WGeSi in Cm, no. 8, +2% [010] uniaxial strain; PBEsol (remark: doubtful); density of states within about 0.2 eV of the Fermi level: 0.143 states/eV per atom
PbSnPSb in R3m, no. 160; LDA; density of states within about 0.2 eV of the Fermi level: 0.379 states/eV per atom; mean Fermi velocity: 7.173 10⁵ m/s
PtNiGe in Pm, no. 6, +2% [001] uniaxial strain; WC; density of states within about 0.2 eV of the Fermi level: 0.274 states/eV per atom
VWN2 in Pmm2, no. 25, +0.8% biaxial strain parallel to (001); WC; density of states within about 0.2 eV of the Fermi level: 0.471 states/eV per atom
Sc3Al in P63/mmc, no. 194; PBEsol; density of states within about 0.2 eV of the Fermi level: 1.563 states/eV per atom
PbVH8 in Amm2, no. 38; r²SCAN (remark: not the ground state); density of states within about 0.2 eV of the Fermi level: 0.220 states/eV per atom; spin polarisation near the Fermi level: 51.02 %; largest spin moment on one atom: 2.490 μB
BaZrSb6 in C2/m, +2.4% biaxial strain in the (001) plane; RPBE (remark: doubtful); density of states within about 0.2 eV of the Fermi level: 0.274 states/eV per atom
PbCr2GeO6 in P4mm, on the lattice of PbTi2GeO6; LAK; density of states within about 0.2 eV of the Fermi level: 0.403 states/eV per atom; spin polarisation near the Fermi level: 100 %; largest spin moment on one atom: 2.353 μB
boron phosphide (BP) in Fm-3m, no. 225; PBEsol+D3; density of states within about 0.2 eV of the Fermi level: 0.374 states/eV per atom; mean Fermi velocity: 10.93 10⁵ m/s
Ni3Ga4 in C2/m, no. 12; PBE; density of states within about 0.2 eV of the Fermi level: 0.475 states/eV per atom
Li3Mg3Ag2 in Amm2, +1% biaxial strain in the (001) plane; PBE+D4; density of states within about 0.2 eV of the Fermi level: 0.337 states/eV per atom
VTi3Si4 in Pmmm; PBE; density of states within about 0.2 eV of the Fermi level: 0.647 states/eV per atom
La3ScN in Pm-3m, no. 221; WC; density of states within about 0.2 eV of the Fermi level: 1.108 states/eV per atom
IrAl3 in R-3m, no. 166, under uniaxial strain of -2.4% in the [1-100] direction, other dimensions fixed; vdW-DF-cx; density of states within about 0.2 eV of the Fermi level: 0.384 states/eV per atom; energy relative to the unstrained cell: 6.166 meV/atom; uniaxial stress, positive in tension: -5.668 GPa
HfWO4 in P4/mmm; PBEsol; density of states within about 0.2 eV of the Fermi level: 0.691 states/eV per atom
gold dioxide (AuO2) in Fm-3m, no. 225; WC; density of states within about 0.2 eV of the Fermi level: 0.829 states/eV per atom; mean Fermi velocity: 3.232 10⁵ m/s